tetragonal BeAg2SiTe4 (space group I-42m) / HSEsol / computed bandgap energy 0.82 eV
monoclinic Ga2LiNaSi4O12 (space group C2) / hybrid DFT (HSE06) / computed bandgap energy 6.44 eV
trigonal Zn2MgP2 (space group P-3m1) / hybrid DFT (HSE06) / computed bandgap energy 1.26 eV
monoclinic MnNa2SiO4 (space group Pc) / DFT (r2SCAN) / computed bandgap energy 2.47 eV
tetragonal BeZnGe2N4 (space group I-4) / hybrid DFT (HSE06) / computed bandgap energy 3.83 eV
wurtzite-derived MoZn3N4 / G0W0 with spin-orbit coupling / computed bandgap energy 3.33 eV
Cu2In2SiS6 (space group C2) / DFT (r2SCAN) / computed bandgap energy 1.24 eV
CuMgInTe3 (space group C2221) / DFT (r2SCAN) / computed bandgap energy 0.92 eV